Simulation summary

Crystal	Symmetry	Functional	Volume per atom [Å^3/atom]
Pd8Au2B	No. 44	r2SCAN	14.9
phosphorus sesquisulfide (P4S3)	No. 62	r2SCAN+rVV10	24.3
Mg6IrPt5	No. 65	r2SCAN	15.3
KCeBr4	C2/m	r2SCAN+rVV10	36.6
YTaN2	No. 194	r2SCAN	12.1
AuGa8	I4/mmm	r2SCAN	17.6
BaCa2MoO6	No. 148	r2SCAN	16.6
MoPd2Cu	P4/mmm	r2SCAN	14.1